Simulation summary

At the B2GP-PLYP-D3(BJ)//ωB97X-D3(BJ) level, the gas-phase dissociative electron attachment e⁻ + HfMe(NMe2)2 → HfMe(NMe2) + NMe2⁻ (remark: not checked against measurements; the spin-orbit correction may lower a closed shell slightly too much) shows a thermodynamic threshold (T = 0 K) of 3.45 eV.
According to transition-state theory on r²SCAN+rVV10, MoO2Cl2 adsorbed on a full inhibitor layer of acetic acid (bound by AcOH → C2H3O2* + ½ H2; 7.4 per nm²), less one molecule per cell, on W(110) (clean surface) (surface cell area 1.48 nm², p = 10 Pa) (remark: not checked against measurements; the inhibitors move aside, over an unknown barrier; with estimated vibrations) has a log10(equilibrium coverage) of the molecularly adsorbed species at 400 °C, as a fraction of sites and with reactions neglected of -2.9.
At the r²SCAN+rVV10 level, polar orthorhombic (Pca21) HfO2 ((011) film at +1% biaxial strain, lowest unconstrained path found for polarization reversal in 32 formula units) (remark: the saddle is unconfirmed) shows a transition-state volume per cation of 32.94 Å3 and a theoretical VBM–CBM gap (at the transition state) of 5.08 eV.
According to r²SCAN, an O atom (bonded to 2 In and 1 Ga; 2.80 Å from the defect) at interstitial H (charge -1; as H on metal; nearest metals Ga at 1.8 Å, In at 2.0 Å, Ga at 2.9 Å, In at 2.9 Å and In at 3.0 Å) in a-InGaZnO4 (remark: not checked against measurements; a learned potential made the glass; usually not the lowest form at this charge; without the cell's charged background, about 0.2 eV higher per unit of positive charge; with the core hole its sign may differ) has an O 1s binding energy shift without final-state effects, relative to the O average in the defect-free film of -0.32 eV and a defect-induced initial-state shift in the O 1s binding energy of the same atom of -0.19 eV.
At the CCSD(T)//PBE0-D3(BJ) level, the gas-phase reaction SiMe3(OMe) → SiMe3 + OMe (remark: not checked against measurements) shows a BDE at 298 K of 494.7 kJ/mol.
According to transition-state theory on ωB97M-V//r²SCAN+rVV10, the reaction GaMe3 → GaMe2* + Me* (GaMe3 = trimethylgallium) on a-Al2O3 (7.2 OH/nm²) (surface cell area 1.11 nm², p = 10 Pa) (remark: r2SCAN+rVV10 missed its lab check on sticking probabilities; includes a surface proton's move; one patch of a glass that a learned potential made; other bonds change too; the slab has a lower form; with estimated vibrations) has a log10 of the surface reaction rate constant relative to the adsorbed state, k in s⁻¹, T = 250 °C of -2.8.
According to r²SCAN on r²SCAN+rVV10 geometries, a C atom (bonded to O and Ru, and to 3 Mo of the surface) of intact adsorbed tricarbonyl(1,3-cyclohexadiene)ruthenium on (110) surface of molybdenum with a 2×1 superstructure of oxygen in threefold hollows at half-monolayer coverage (adsorbed at an areal density of 0.89/nm²) (remark: at best metastable, as a reacted form is lower) has a ground-state partial charge on C from Bader analysis of 0.04 e, a Bader charge of C with the core hole (hole charge included) of -0.56 e and a gain in QTAIM electron population of the adsorbate due to the core hole (exaggerates the charge transfer) of 1.09.
At the ωB97M-V//ωB97X-D3(BJ) level, the gas-phase dissociation MoO2(NMe2)2⁻ → MoO2(NMe2)⁻ + NMe2 (remark: not checked against measurements) shows a dissociation energy D_0 of 2.74 eV.